| crystal | symmetry | method | density of states within about 0.4 eV of the Fermi level [states/eV per atom] |
|---|---|---|---|
| fcc Ir | Fm-3m | DFT-LDA | 0.938 |